Crystal  Space group  Case  Functional  Magnetic moment per atom [μB per atom]
RuCo5Cu2  Immm  +3% shear strain between [001] and [100]  LDA (VWN)  0.98